Calculated properties

| formula | symmetry | case | method | near-Fermi-level density of states (DOS, window half-width ≈ 0.2 eV) [states/eV per atom] | elastic strain energy [meV/atom] | mean biaxial stress (tension positive) [GPa] |
|---|---|---|---|---|---|---|
| PtNi$_{3}$SiGe$_{3}$ | Pm | +1.6% (001) biaxial strain | PBE | 0.294 | 4.893 | 3.278 |